DFT results

| Compound | Space group | System | Method | Electron work function [eV] |
|---|---|---|---|---|
| MnCoGa | P-3m1, #164 | (01-12)-oriented surface | r2SCAN | 4.6 |
| Pd3AgBi | P21/m | (011) surface | PBEsol | 4.3 |